First-principles data

Task: estimate the DFT-PBE result for In on the Zn site (site 3 of 5) in CdZn5S6 (P3m1) (1 in 15) (remark: doubtful: the moment doesn't fit the electron count, so bands are partly filled on this k-mesh).
Answer: calculated maximum gap around the Fermi energy 1.161 eV and calculated electronic gap between occupied and empty levels 0.000 eV

Task: estimate the PBE+D3(BJ) result for a two-dimensional crystal of BiSbS3 (P2_1/m) (2 layers) (remark: doubtful).
Answer: harmonic mean of the directional hole effective masses 1.486 m_0

Q: What does r2SCAN+D3(BJ) give for Sb on the S site (site 5 of 7) in W3NbS7Se (P3m1) (4.76% Sb)?
A: The electronic density of states near the Fermi level (within about 0.4 eV) is 0.339 states/eV per atom.

Task: estimate the PBE+D3 result for N on the O site (site 3 of 3) in Mg4ZnO5 (R-3m) (1 in 20).
Answer: calculated maximum gap around the Fermi energy 2.519 eV and calculated electronic gap between occupied and empty levels 0.000 eV

Q: What does DFT (LDA) give for V2TaNbO8 (Pm)?
A: The V/N is 10.5 Å3/atom.

Q: What does PBE0@PBE give for a Ga3P2As(010) slab (Cm) (5.8 Å film)?
A: The ionisation energy is 6.03 eV.

Q: What does DFT-r2SCAN give for Ca3Hf3Sn2C2 (P-4m2)?
A: The lattice constant a is 4.695 Å and the unit cell dimension c is 9.374 Å.

Q: What does DFT-PBE give for a Co2Cu(110) slab (I4/mmm) (5.4 Å film)?
A: The surface energy per unit area is 2.07 J/m².

Task: estimate the PET-MAD-S 1.6 (machine-learned potential) result for Cd substituting for Li (site 2 of 6) in Li3Mg2 (P3m1) (1 in 24).
Answer: substitutional energy -0.69 eV

Task: estimate the DFT-PBE result for a SnGe(11-20) slab (P6_3/mmc) (6.2 Å film).
Answer: WF 4.39 eV

Task: estimate the DFT (LDA) result for ScInN2 (C2/m).
Answer: minimum atomic pair distance r_min 2.193 Å

Q: What does DFT-PBE give for Sn2FeTaO6 (Fm-3m) (remark: not the ground state; doubtful: it includes the strain energy of another functional's geometry)?
A: The ΔHf is -1.59 eV per atom.

Task: estimate the PBE+D3(BJ) result for the neutral Nb vacancy in YNbSe4 (P-6m2) (24-atom cell).
Answer: electronic density of states near the Fermi level (within about 0.4 eV) 0.756 states/eV per atom

Q: What does DFT-PBEsol give for the (11-20) surface of Si5CGe4 (R3m) (7.5 Å film)?
A: The ⟨dNN⟩ is 2.227 Å, the z_max − z_min of the slab's atomic positions is 6.996 Å and the minimum atomic pair distance r_min is 1.802 Å.

Q: What does PET-MAD-S 1.6+D3(BJ) (machine-learned potential) give for a sheet of 3R-MoS2 (R3m) (3 layers)?
A: The cleavage energy is 0.49 J/m².

Task: estimate the DFT-r2SCAN result for WMo2 (P-3m1).
Answer: electronic density of states near the Fermi level (within about 0.2 eV) 0.497 states/eV per atom and mean Fermi velocity ⟨vF⟩ 8.125 10⁵ m/s